Simulation summary

r2SCAN+rVV10 run on zinc blende GaN with Zn on 25% of the cation sites and Sn on 25% of the cation sites, stress-free, one quasi-random Ga24Zn12Sn12N48 cell (remark: not checked against measurements) finished: lattice parameter a = 4.623 Å
DFT (PBEsol) run on ZnO in the NaCl (B1) structure containing 25% lithium and 25% gallium on the metal sites, no applied stress, one SQS realization with cell contents Zn₂₄Li₁₂Ga₁₂O₄₈ (remark: not checked against measurements) finished: lattice parameter a = 4.209 Å
DFT (PBEsol) run on AlN with dual cation substitution by Zn (8.33%) and Ti (8.33%) in the layered-hexagonal (h-BN-type) phase, layers held planar, on a wurtzite-phase (0001) template at 0% epitaxial strain, single quasirandom Al₄₀Zn₄Ti₄N₄₈ supercell (remark: not checked against measurements) finished: lattice parameter a = 3.145 Å, unit-cell parameter c = 4.460 Å
DFT (PBEsol) run on zinc blende ZnO with La on 4.17% of the cation sites and compensating vacancies on 2.08% of the cation sites, stress-free, one quasi-random Zn45La2O48 cell (remark: not checked against measurements) finished: lattice parameter a = 4.567 Å